Calculations on ScGe (Pnma) with DFT-r2SCAN yield an absolute value of the nuclear quadrupole coupling constant of germanium of 40.2 MHz and a highest pure quadrupole resonance frequency of germanium of 6.70 MHz. Calculations on tetragonal TaNb2W5 (#139) with DFT-r2SCAN yield an absolute value of the nuclear quadrupole coupling constant of niobium of 7.60 MHz and a highest pure quadrupole resonance frequency of niobium of 1.27 MHz. Calculations on hexagonal Sr(SeH)I (#186) with r2SCAN+rVV10 yield an absolute value of the nuclear quadrupole coupling constant of iodine of 40.7 MHz and a highest pure quadrupole resonance frequency of iodine of 12.2 MHz. With r2SCAN+rVV10, we obtain for Tutton's salt (NH4)2Mg(SO4)2·6H2O an absolute value of the nuclear quadrupole coupling constant of magnesium of 3.47 MHz, a highest pure quadrupole resonance frequency of magnesium of 0.984 MHz, an electric field gradient (EFG) Vzz at sulfur nuclei of -0.65 ×10²¹ V/m², a S quadrupolar asymmetry parameter ηQ of 0.58, an absolute value of the nuclear quadrupole coupling constant of sulfur of 1.09 MHz and a highest pure quadrupole resonance frequency of sulfur of 0.576 MHz. Calculations on orthorhombic HfZr2Rh2CuAl3 (#38) with DFT-r2SCAN yield an absolute value of the nuclear quadrupole coupling constant of zirconium of 24.7 MHz, a highest pure quadrupole resonance frequency of zirconium of 7.39 MHz, an electric field gradient (EFG) Vzz at rhodium nuclei of 16.8 ×10²¹ V/m², a Rh quadrupolar asymmetry parameter ηQ of 0.03, an electric field gradient (EFG) Vzz at copper nuclei of 3.92 ×10²¹ V/m² and a Cu quadrupolar asymmetry parameter ηQ of 0.06. Calculations on NaSrYBr6 (P-31c) with r2SCAN+rVV10 yield an absolute value of the nuclear quadrupole coupling constant of strontium of 14.4 MHz, a highest pure quadrupole resonance frequency of strontium of 2.39 MHz, an electric field gradient (EFG) Vzz at yttrium nuclei of 0.33 ×10²¹ V/m², an Y quadrupolar asymmetry parameter ηQ of 0.00, an electric field gradient (EFG) Vzz at bromine nuclei of -10.0 ×10²¹ V/m² and a Br quadrupolar asymmetry parameter ηQ of 0.76. With DFT-r2SCAN, we obtain for orthorhombic Pd2Cu5Zn (#55) an absolute value of the nuclear quadrupole coupling constant of zinc of 10.9 MHz and a highest pure quadrupole resonance frequency of zinc of 3.26 MHz. With r2SCAN+rVV10, we obtain for KAmS2 (R-3m) an absolute value of the nuclear quadrupole coupling constant of sulfur of 1.86 MHz and a highest pure quadrupole resonance frequency of sulfur of 0.928 MHz. With r2SCAN+rVV10, we obtain for orthorhombic RbLiNpTe3 (#63) an absolute value of the nuclear quadrupole coupling constant of lithium of 0.036 MHz and a highest pure quadrupole resonance frequency of lithium of 0.020 MHz. With DFT-r2SCAN, we obtain for LaPt2Ga2 (I4/mmm) an absolute value of the nuclear quadrupole coupling constant of gallium of 8.39 MHz and a highest pure quadrupole resonance frequency of gallium of 4.19 MHz. With DFT-r2SCAN, we obtain for tetragonal RbLaSi(CN2)4 (#82) an absolute value of the nuclear quadrupole coupling constant of lanthanum of 24.1 MHz, a highest pure quadrupole resonance frequency of lanthanum of 5.17 MHz, an electric field gradient (EFG) Vzz at silicon nuclei of 0.29 ×10²¹ V/m², a Si quadrupolar asymmetry parameter ηQ of 0.00, an electric field gradient (EFG) Vzz at carbon nuclei of -3.62 ×10²¹ V/m² and a C quadrupolar asymmetry parameter ηQ of 0.11. With DFT-r2SCAN, we obtain for rhombohedral Rb2Zn3AcF12 (#166) an absolute value of the nuclear quadrupole coupling constant of zinc of 5.96 MHz, a highest pure quadrupole resonance frequency of zinc of 1.77 MHz, an electric field gradient (EFG) Vzz at actinium nuclei of 31.1 ×10²¹ V/m² and an Ac quadrupolar asymmetry parameter ηQ of 0.00. Calculations on hexagonal Rb3NbBr8 (#186) with r2SCAN+rVV10 yield an absolute value of the nuclear quadrupole coupling constant of niobium of 10.4 MHz and a highest pure quadrupole resonance frequency of niobium of 1.73 MHz. With DFT-r2SCAN, we obtain for tetragonal Ta2NbRu (#123) an absolute value of the nuclear quadrupole coupling constant of niobium of 76.9 MHz, a highest pure quadrupole resonance frequency of niobium of 12.8 MHz, an electric field gradient (EFG) Vzz at ruthenium nuclei of -7.63 ×10²¹ V/m², a Ru quadrupolar asymmetry parameter ηQ of 0.00, an absolute value of the nuclear quadrupole coupling constant of ruthenium of 84.9 MHz and a highest pure quadrupole resonance frequency of ruthenium of 25.5 MHz. Calculations on orthorhombic ScZrCo (#36) with DFT-r2SCAN yield an absolute value of the nuclear quadrupole coupling constant of zirconium of 33.1 MHz, a highest pure quadrupole resonance frequency of zirconium of 9.69 MHz, an electric field gradient (EFG) Vzz at cobalt nuclei of -3.20 ×10²¹ V/m², a Co quadrupolar asymmetry parameter ηQ of 0.76, an absolute value of the nuclear quadrupole coupling constant of cobalt of 32.5 MHz and a highest pure quadrupole resonance frequency of cobalt of 6.53 MHz. Calculations on rhombohedral K2Mn(OH)6 (#148) with r2SCAN+U yield an absolute value of the nuclear quadrupole coupling constant of manganese of 5.12 MHz, a highest pure quadrupole resonance frequency of manganese of 1.54 MHz, an electric field gradient (EFG) Vzz at oxygen nuclei of -10.8 ×10²¹ V/m², an O quadrupolar asymmetry parameter ηQ of 0.98, an absolute value of the nuclear quadrupole coupling constant of oxygen of 6.69 MHz and a highest pure quadrupole resonance frequency of oxygen of 1.78 MHz.